DFT results

According to r2SCAN meta-GGA, Bi1 Mn1 S5 Sr2 (Cmc2_1, orthorhombic) (T/K = 300) has a median group velocity of heat-carrying phonons along the direction of lowest thermal conductivity of 1.5 km/s and a median phonon lifetime (heat-carrying modes, minimum-κ direction) of 7.7 ps.
According to r2SCAN+U, Mg2Mn3O8 (C2/m) (at 300 K) has a median group velocity of heat-carrying phonons along the direction of lowest thermal conductivity of 4.2 km/s and a median phonon lifetime (heat-carrying modes, minimum-κ direction) of 10 ps.